Calculations on titanium at an interstitial site (Ti_i) in cubic BP with HSE06 yield a shortest Ti–B separation, defect charge 0 of 2.00 Å and a shortest Ti–B separation, defect charge -1 of 2.01 Å. Calculations on the gas-phase ion-pair formation e⁻ + PH(OMe) → P(OMe)⁺ + H⁻ + e⁻ with r2SCAN-D4//ωB97X-D3(BJ) (remark: not checked against measurements) yield a 0 K thermochemical threshold energy of 10.43 eV. With PBE0-D3(BJ) on r2SCAN+rVV10 geometries, we obtain for one HCl molecule in OSG network (SiCOH) of composition Si32C16O48H32 whose bridging units are 25% CH2 (at one cell's lowest site, centred 2.78 Å from the nearest atom of the undisturbed glass, closest contact H to O 1.92 Å) (remark: not checked against measurements; the glass is a bond-switching model) an incorporation energy E_inc (free-gas reference, negative means bound) of -0.49 eV. Calculations on the etch step (*N)2ZrF2 + HF(g) + H2O(g) → (*N)ZrF3 + *NH + H2O(g) (HF breaking the Zr-N back bond, with H2O as the proton's relay; once the site has reacted with 1 HF; Zr in place of the reacting Si atom; the site also has a dative bond to *NH; the site also has a dative bond to *NH2) on β-Si3N4(0001) with 6.0 NH2 and 6.0 NH per nm² (1.50 nm² cell) with RPBE//r2SCAN+rVV10 (remark: not checked against measurements) yield a co-adsorption energy of the two reactant molecules (negative if bound) of -0.34 eV.